Computed values

[PBE+D3(BJ)] GaAl4As3Sb2 (space group Cm): calculated width of the largest electronic gap close to EF = 0.831 eV, calculated gap between the highest occupied and lowest unoccupied levels = 0.831 eV
[DFT-LDA] Ba3S2Se (space group P-6m2): calculated width of the largest electronic gap close to EF = 1.865 eV, calculated gap between the highest occupied and lowest unoccupied levels = 1.865 eV
[DFT (PBE)] octalithium stannate (space group R-3), Pb_Li (3-fold site), 12.5% Pb substitution (remark: doubtful): calculated width of the largest electronic gap close to EF = 0.919 eV
[DFT (PBEsol)] KNaTiO3 (space group C2/c), neutral V_K, 36 atoms per supercell: calculated width of the largest electronic gap close to EF = 3.635 eV, calculated gap between the highest occupied and lowest unoccupied levels = 0.000 eV